AuInSTe (R3m) (at 1.5 GPa) was studied in PET-MAD-S 1.6 (machine-learned potential), where its volume equals 27.2 Å³/atom.

TiSi2O6 (C222) (at 12 GPa) was studied in DFT (PBE), where its lattice constant a equals 5.026 Å, its lattice constant b equals 8.941 Å, its lattice constant c equals 5.812 Å, its density equals 2.543 g/cm³ and its mean distance to the nearest neighbour equals 1.625 Å.

Within SevenNet-l3i5 (machine-learned potential), TiNiIn (Amm2) (remark: without LO-TO splitting) is found to have a highest zone-center phonon frequency of 332 cm-1.

LiBrF6 (R-3) was studied in SevenNet-l3i5 (machine-learned potential) (remark: doubtful: it relaxed to a cell whose proportions differ from the given one's by over 8%), where its lowest optical phonon at the zone centre (negative if imaginary) equals 20.45 cm⁻¹.